First-principles data

We ran ωB97M-V//ωB97X-D3(BJ) on the gas-phase dissociation GaH(OEt)⁺ → Ga(OEt) + H⁺ (remark: not checked against measurements) and found that its dissociation energy at 0 K is 7.58 eV. We ran HSE06 on r2SCAN+rVV10 geometries on layered hexagonal (held flat) GaN with Be on 16.7% of the cation sites and Sn on 16.7% of the cation sites (stress-free, one quasi-random Ga32Be8Sn8N48 cell) (remark: not checked against measurements) and found that its energy relative to the wurtzite phase is 395.2 meV per formula unit. We ran LAK with a full core hole on r2SCAN geometries on an O atom (neighbours In at 2.06 Å (which has 6 O), In at 2.06 Å (6 O), In at 2.10 Å (6 O)) in amorphous-phase In2O3 (quenched structure 3, no defects, broadening of 1 eV, energy axis shifted so the ZnO peak matches experiment) (remark: such values missed their lab check; a learned potential made the glass) and found that its onset of the O K-edge absorption (where the cross-section reaches 0.25 Mb) is 531.28 eV, its centroid of the O K-edge absorption (over 528 to 548 eV) is 538.45 eV, its peak energy of the O K-edge absorption (1st of 2 peaks) is 533.1 eV and its peak energy of the O K-edge absorption (2nd of 2 peaks) is 540.2 eV. We ran r2SCAN molecular dynamics on a recoiling O atom in MgO [Fm-3m] (bonded to 6 Mg, 184-atom cell at 0 K, kicked along [-0.73 -0.14 -1], 37° from pointing at a bonded neighbour, on a line that passes 0.6 Å from the O atom 2.9 Å ahead) (remark: not checked against measurements) and found that its energy stored in the relaxed damage (after a recoil of 27.1 eV) is 10.04 eV and its energy stored in the relaxed damage (after a recoil of 29.7 eV) is 10.06 eV.